DFT results

compound; space group; system; method; formation energy E_f [eV]
Hf3ZrS6Se2; Pm; neutral native sulfur interstitial, vs. pure elements, 24 atoms/cell; MACE-MPA-0+D3(BJ) (machine-learned potential); 0.9